* Sr6Rh2Pt in P-31m: r2SCAN (remark: metallic, and in good metals electrons carry most of the heat) B/G ratio 2.57, speed of sound (longitudinal) 3.12 km s⁻¹, transverse wave speed c_T 1.58 km s⁻¹, average sound velocity 1.77 km s⁻¹, characteristic Debye temperature Θ 159 K, minimal lattice thermal conductivity (k_min) 0.32 W/m·K
* CrTiN in P4/nmm: r2SCAN (remark: metallic, and in good metals electrons carry most of the heat) B/G ratio 1.20, speed of sound (longitudinal) 8.26 km s⁻¹, transverse wave speed c_T 5.19 km s⁻¹, average sound velocity 5.72 km s⁻¹, characteristic Debye temperature Θ 772 K, minimal lattice thermal conductivity (k_min) 2.1 W/m·K
* Hf3Pd12Zn in P4/mmm: r2SCAN (remark: metallic, and in good metals electrons carry most of the heat) B/G ratio 2.33, speed of sound (longitudinal) 4.80 km s⁻¹, transverse wave speed c_T 2.51 km s⁻¹, average sound velocity 2.81 km s⁻¹, characteristic Debye temperature Θ 335 K, minimal lattice thermal conductivity (k_min) 0.88 W/m·K
* Bi6MgO4(PO4)4 in P-1: r2SCAN B/G ratio 1.85, speed of sound (longitudinal) 4.17 km s⁻¹, transverse wave speed c_T 2.34 km s⁻¹, average sound velocity 2.60 km s⁻¹, characteristic Debye temperature Θ 327 K, minimal lattice thermal conductivity (k_min) 0.88 W/m·K
* BaCa2WN4 in Pmn21: r2SCAN B/G ratio 3.15, speed of sound (longitudinal) 4.77 km s⁻¹, transverse wave speed c_T 2.25 km s⁻¹, average sound velocity 2.53 km s⁻¹, characteristic Debye temperature Θ 286 K, minimal lattice thermal conductivity (k_min) 0.74 W/m·K
* CrN in P63/mmc: r2SCAN B/G ratio 1.40, speed of sound (longitudinal) 8.93 km s⁻¹, transverse wave speed c_T 5.40 km s⁻¹, average sound velocity 5.97 km s⁻¹, characteristic Debye temperature Θ 862 K, minimal lattice thermal conductivity (k_min) 2.6 W/m·K
* Ca2Rh5B2Sb in P4/mbm: r2SCAN (remark: metallic, and in good metals electrons carry most of the heat) B/G ratio 2.63, speed of sound (longitudinal) 5.33 km s⁻¹, transverse wave speed c_T 2.68 km s⁻¹, average sound velocity 3.00 km s⁻¹, characteristic Debye temperature Θ 366 K, minimal lattice thermal conductivity (k_min) 1.0 W/m·K
* Ti5Co4Rh in P4/mmm: r2SCAN (remark: metallic, and in good metals electrons carry most of the heat) B/G ratio 2.01, speed of sound (longitudinal) 6.31 km s⁻¹, transverse wave speed c_T 3.45 km s⁻¹, average sound velocity 3.85 km s⁻¹, characteristic Debye temperature Θ 480 K, minimal lattice thermal conductivity (k_min) 1.3 W/m·K
* V2CS in P63/mmc: r2SCAN (remark: metallic, and in good metals electrons carry most of the heat) B/G ratio 1.54, speed of sound (longitudinal) 7.61 km s⁻¹, transverse wave speed c_T 4.49 km s⁻¹, average sound velocity 4.98 km s⁻¹, characteristic Debye temperature Θ 661 K, minimal lattice thermal conductivity (k_min) 1.8 W/m·K
* NdTm3S6 in P21/m: r2SCAN B/G ratio 2.05, speed of sound (longitudinal) 4.67 km s⁻¹, transverse wave speed c_T 2.54 km s⁻¹, average sound velocity 2.83 km s⁻¹, characteristic Debye temperature Θ 297 K, minimal lattice thermal conductivity (k_min) 0.67 W/m·K
* SrAgGa2Ge in Imm2: r2SCAN (remark: metallic, and in good metals electrons carry most of the heat) B/G ratio 1.93, speed of sound (longitudinal) 4.03 km s⁻¹, transverse wave speed c_T 2.23 km s⁻¹, average sound velocity 2.48 km s⁻¹, characteristic Debye temperature Θ 267 K, minimal lattice thermal conductivity (k_min) 0.62 W/m·K
* BaSr5Zn6 in Cmmm: r2SCAN (remark: metallic, and in good metals electrons carry most of the heat) B/G ratio 1.50, speed of sound (longitudinal) 3.38 km s⁻¹, transverse wave speed c_T 2.01 km s⁻¹, average sound velocity 2.22 km s⁻¹, characteristic Debye temperature Θ 213 K, minimal lattice thermal conductivity (k_min) 0.43 W/m·K
* YSc3Zn2 in Pmc21: r2SCAN (remark: metallic, and in good metals electrons carry most of the heat) B/G ratio 1.72, speed of sound (longitudinal) 5.08 km s⁻¹, transverse wave speed c_T 2.91 km s⁻¹, average sound velocity 3.23 km s⁻¹, characteristic Debye temperature Θ 343 K, minimal lattice thermal conductivity (k_min) 0.77 W/m·K
* Y6O in Pnma: r2SCAN (remark: metallic, and in good metals electrons carry most of the heat) B/G ratio 1.80, speed of sound (longitudinal) 4.41 km s⁻¹, transverse wave speed c_T 2.49 km s⁻¹, average sound velocity 2.77 km s⁻¹, characteristic Debye temperature Θ 272 K, minimal lattice thermal conductivity (k_min) 0.57 W/m·K
* CeCo2Si2 in I4/mmm: r2SCAN (remark: metallic, and in good metals electrons carry most of the heat) B/G ratio 1.70, speed of sound (longitudinal) 5.80 km s⁻¹, transverse wave speed c_T 3.33 km s⁻¹, average sound velocity 3.70 km s⁻¹, characteristic Debye temperature Θ 444 K, minimal lattice thermal conductivity (k_min) 1.1 W/m·K
* La3CoSn in P-1: r2SCAN (remark: metallic, and in good metals electrons carry most of the heat) B/G ratio 2.41, speed of sound (longitudinal) 3.15 km s⁻¹, transverse wave speed c_T 1.63 km s⁻¹, average sound velocity 1.82 km s⁻¹, characteristic Debye temperature Θ 177 K, minimal lattice thermal conductivity (k_min) 0.38 W/m·K
* Mg11Ir2 in I-43m: r2SCAN (remark: metallic, and in good metals electrons carry most of the heat) B/G ratio 1.75, speed of sound (longitudinal) 5.02 km s⁻¹, transverse wave speed c_T 2.86 km s⁻¹, average sound velocity 3.18 km s⁻¹, characteristic Debye temperature Θ 354 K, minimal lattice thermal conductivity (k_min) 0.84 W/m·K
* Mg7Al3 in C2/m: r2SCAN (remark: metallic, and in good metals electrons carry most of the heat) B/G ratio 1.70, speed of sound (longitudinal) 6.62 km s⁻¹, transverse wave speed c_T 3.80 km s⁻¹, average sound velocity 4.22 km s⁻¹, characteristic Debye temperature Θ 461 K, minimal lattice thermal conductivity (k_min) 1.1 W/m·K
* Ca2SiF8 in C2/m: r2SCAN B/G ratio 3.21, speed of sound (longitudinal) 5.86 km s⁻¹, transverse wave speed c_T 2.75 km s⁻¹, average sound velocity 3.09 km s⁻¹, characteristic Debye temperature Θ 400 K, minimal lattice thermal conductivity (k_min) 1.2 W/m·K
* MoPd6Au in P4/mmm: r2SCAN (remark: metallic, and in good metals electrons carry most of the heat) B/G ratio 2.61, speed of sound (longitudinal) 4.80 km s⁻¹, transverse wave speed c_T 2.42 km s⁻¹, average sound velocity 2.71 km s⁻¹, characteristic Debye temperature Θ 326 K, minimal lattice thermal conductivity (k_min) 0.87 W/m·K
* Sr2Pd3AlGe4 in P-4m2: r2SCAN (remark: metallic, and in good metals electrons carry most of the heat) B/G ratio 2.84, speed of sound (longitudinal) 4.37 km s⁻¹, transverse wave speed c_T 2.14 km s⁻¹, average sound velocity 2.40 km s⁻¹, characteristic Debye temperature Θ 264 K, minimal lattice thermal conductivity (k_min) 0.65 W/m·K
* Ag2NiMnO4 in P2/m: r²SCAN+U B/G ratio 3.46, speed of sound (longitudinal) 5.53 km s⁻¹, transverse wave speed c_T 2.53 km s⁻¹, average sound velocity 2.85 km s⁻¹, characteristic Debye temperature Θ 372 K, minimal lattice thermal conductivity (k_min) 1.1 W/m·K
* Hf4Zn2In5 in P2/m: r2SCAN (remark: metallic, and in good metals electrons carry most of the heat) B/G ratio 1.70, speed of sound (longitudinal) 4.17 km s⁻¹, transverse wave speed c_T 2.40 km s⁻¹, average sound velocity 2.66 km s⁻¹, characteristic Debye temperature Θ 290 K, minimal lattice thermal conductivity (k_min) 0.67 W/m·K
* ferropseudobrookite (FeTi2O5): r²SCAN+U B/G ratio 2.80, speed of sound (longitudinal) 8.12 km s⁻¹, transverse wave speed c_T 3.99 km s⁻¹, average sound velocity 4.48 km s⁻¹, characteristic Debye temperature Θ 589 K, minimal lattice thermal conductivity (k_min) 1.7 W/m·K